Simulation summary

Q: What does r2SCAN+rVV10 give for Ru(EtCp)2 adsorbed on bare Rh(111) (molecular adsorption, coverage 1.01 nm⁻²) (remark: partly dissociated, with a bond stretched by over 18%)?
A: The min. d(Ru–Rh), adsorbate Ru to surface Rh is 2.53 Å, the min. d(C–Rh), adsorbate C to surface Rh is 2.09 Å, the min. d(H–Rh), adsorbate H to surface Rh is 1.89 Å, the maximum adsorption-induced Ru–C bond length change is 1.417 Å, the maximum adsorption-induced C–H bond length change is 0.068 Å and the largest Δd(C-C) on adsorption is 0.065 Å.